First-principles data

[HSE06] YAl3N4 (Cm), Mo on Y's site, an ordered alloy: r_min(Mo–N), charge state q = 0 = 1.95 Å, molybdenum displacement from the lattice site in the 0 charge state = 0.24 Å, r_min(Mo–N), charge state q = -1 = 2.00 Å, molybdenum displacement from the lattice site in the -1 charge state = 0.31 Å
[DD-RSH-CAM] ordered Ga0.125Al0.875N (Cm, No. 8), Mo-on-Ga substitution, chemically ordered alloy: r_min(Mo–N), charge state q = +3 = 1.84 Å, molybdenum displacement from the lattice site in the +3 charge state = 0.03 Å, r_min(Mo–N), charge state q = +2 = 1.88 Å, molybdenum displacement from the lattice site in the +2 charge state = 0.09 Å, r_min(Mo–N), charge state q = +1 = 1.96 Å, molybdenum displacement from the lattice site in the +1 charge state = 0.13 Å